Within one-shot HSE06 on r2SCAN+rVV10 orbitals and geometries, a substrate-free film comprising 5 (111) cation planes of the cubic HfO₂ crystal (P4̄3m) (with 4 adsorbed H₂O per face in a 44 Å² surface unit cell) (remark: not checked against measurements) is found to have a bulk energy of the parent phase with respect to monoclinic P21/c bulk of 184.8 meV per cation.
Within one-shot HSE06 on r2SCAN+rVV10 orbitals and geometries, a free-standing (011) film of 8 cation layers cut from polar orthorhombic (Pca21) Hf0.5Zr0.5O2 (polar axis c, Hf and Zr in alternate planes, with 3 × (O replaced by 2 F) on each face per 37 Å² cell) (remark: not checked against measurements) is found to have a bulk energy of the parent phase with respect to monoclinic P21/c bulk of 66.1 meV per cation.
an unsupported 6-cation-layer ZrO₂ (001) slab cleaved from the tetragonal P42/nmc phase (NH₃ adsorbed on both surfaces at 2 per 26 Å² each, indexed to lattice parameters 3.6, 3.6 and 5.2 Å) was studied in r2SCAN on r2SCAN+rVV10 geometries (remark: not checked against measurements), where its bulk energy of the parent phase with respect to monoclinic P21/c bulk equals 79.8 meV per cation.